Simulation summary

rhombohedral MgPb4SSe4 in R3m was studied in PET-OMAD-S (machine-learned potential) (remark: without LO-TO splitting), where its highest Γ-point phonon frequency equals 277 cm^-1.

tetragonal Pd4Mg3Al in I4/mmm was studied in PET-OMat-S (machine-learned potential) (remark: without LO-TO splitting), where its highest Γ-point phonon frequency equals 303 cm^-1.

Within DFT-PBEsol, HfOS in P4/nmm (remark: without LO-TO splitting) is found to have a highest Γ-point phonon frequency of 595 cm^-1.

Within DFT-r2SCAN, K4Cu4SeS3 in Imm2 (+1.2% biaxial strain in the (010) plane) (remark: without LO-TO splitting) is found to have a highest Γ-point phonon frequency of 295 cm^-1.

Within DFT-PBEsol, orthorhombic Bi2GeO5 in Cmc21 (+3% (001) biaxial strain) (remark: without LO-TO splitting) is found to have a highest Γ-point phonon frequency of 794 cm^-1.

monoclinic Zn5S2SeTe2 in Cm (+2% biaxial strain parallel to (001), zero out-of-plane strain) was studied in DFT-r2SCAN (remark: without LO-TO splitting), where its highest Γ-point phonon frequency equals 294 cm^-1.

Within DFT-r2SCAN, Pb2CdSnSe4 in R3m (remark: without LO-TO splitting) is found to have a highest Γ-point phonon frequency of 160 cm^-1.

Within DFT-PBEsol, zinc blende cadmium selenide (uniaxially strained by -2.4% along [111]) (remark: without LO-TO splitting) is found to have a highest Γ-point phonon frequency of 171 cm^-1. When unstrained CdSe (zincblende, F-43m) is measured, the zone-centre TO phonon is 169 cm⁻¹ (300 K).

MgZnS2 in I-42d (at 3 GPa) was studied in DFT-PBEsol (remark: without LO-TO splitting), where its highest Γ-point phonon frequency equals 377 cm^-1.

rhombohedral CuAuO2 in R-3m was studied in DFT-HSE06 (remark: without LO-TO splitting), where its highest Γ-point phonon frequency equals 616 cm^-1.

trigonal Sn2O in P-3m1 was studied in DFT-PBEsol (remark: without LO-TO splitting), where its highest Γ-point phonon frequency equals 160 cm^-1.

rhombohedral Ta2W4Ti in R-3m was studied in PET-OMat-S (machine-learned potential) (remark: without LO-TO splitting), where its highest Γ-point phonon frequency equals 256 cm^-1.

tetragonal strontium hafnate was studied in DFT-PBEsol (remark: without LO-TO splitting), where its highest Γ-point phonon frequency equals 817 cm^-1.

Within MACE-MPA-0 (machine-learned potential), monoclinic Ca2PdSn3 in Cm (remark: without LO-TO splitting) is found to have a highest Γ-point phonon frequency of 160 cm^-1.

Within DFT-PBEsol, cubic RuCuZnSn in F-43m (remark: doubtful: differences from other cells or methods may come from unequal k-meshes, smearings or other settings; without LO-TO splitting) is found to have a highest Γ-point phonon frequency of 195 cm^-1.

orthorhombic Ta2VSi2Ge in Cmmm was studied in DFT-PBEsol (remark: without LO-TO splitting), where its highest Γ-point phonon frequency equals 419 cm^-1.

Within DFT-r2SCAN, Lu2ZnTiO6 in R-3 (on the lattice of La2ZnTiO6) (remark: without LO-TO splitting) is found to have a highest Γ-point phonon frequency of 664 cm^-1.

rhombohedral Sc2GeS4 in R-3m (cell parameters taken from Sc2GeSe4) was studied in rVV10 (remark: without LO-TO splitting), where its highest Γ-point phonon frequency equals 315 cm^-1.

hexagonal Ca2SrBr6 in P-62m was studied in vdW-DF2 (remark: without LO-TO splitting), where its highest Γ-point phonon frequency equals 166 cm^-1.

Within GAM, cubic KPN2 in Fd-3m (remark: without LO-TO splitting) is found to have a highest Γ-point phonon frequency of 1308 cm^-1.

orthorhombic In3AlN3Sb in Pmm2 was studied in DFT-PBEsol (remark: without LO-TO splitting), where its highest Γ-point phonon frequency equals 564 cm^-1.

Within MACE-MPA-0 (machine-learned potential), tetragonal WAuNi2 in I-4m2 (remark: without LO-TO splitting) is found to have a highest Γ-point phonon frequency of 228 cm^-1.

Within r2SCAN+rVV10, monoclinic SnGe3S4 in Pm (-2.4% (001) biaxial strain) (remark: without LO-TO splitting) is found to have a highest Γ-point phonon frequency of 326 cm^-1.

Within DFT-PBEsol, rhombohedral CaLa2Ir in R3m (at a pressure of 6 GPa) (remark: without LO-TO splitting) is found to have a highest Γ-point phonon frequency of 165 cm^-1.